First-principles data

According to r2SCAN, Na2SnTeO6 (space group R3) has a calculated direct band gap of 3.462 eV. At the r2SCANh level, tetragonal Cs<sub>4</sub>KCuO<sub>2</sub>Se (space group P4/mmm) shows a calculated direct band gap of 1.833 eV.